DFT results

We ran r2SCAN+rVV10 on tetragonal AuBaSb (space group #109) and found that its optical dielectric constant (real part, 633 nm) is 3.3 and its absorptive part ε2 of the complex permittivity for 633 nm light is 24.
We ran r2SCAN on monoclinic Co3Zr4 (space group #12) and found that its V/N is 18.1 Å3/atom.
When ZnNiAlO4 (space group C2/c) is calculated with r2SCAN+U, the mean Bader basin volume V_Bader of Zn is 10.3 Å3, the mean Bader basin volume V_Bader of Al is 3.2 Å3, the mean Bader basin volume V_Bader of Ni is 7.5 Å3 and the mean Bader basin volume V_Bader of O is 11.6 Å3.
We ran r2SCAN on NaLiPuO3 (space group P21/m) and found that its nearest-neighbour Li–O distance is 1.93 angstrom, its nearest-neighbour Pu–O distance is 2.10 angstrom and its nearest-neighbour Na–O distance is 2.37 angstrom.